First-principles data

formula, space group, functional, calculated band gap [eV]
H4Si3O4, I-42d, r2SCAN+D4, 6.1
WSi2P2, P63/mmc, DFT-r2SCAN, 0.3
AlSr3LiSb2Se2, P2/m, DD-r2SCANH with spin-orbit coupling, 1.1
BeAg2SiSe4, I-4, r2SCAN+rVV10, 1.9
HfRu2Si, Fm-3m, DFT-HSE06, 0.8
GaYLaN3, C2/c, r2SCAN+rVV10, 2.1
Zn8Ge6IrNbO24, P-1, r2SCANh, 1.7
TeSeO4, Pca21, r2SCAN+rVV10, 2.8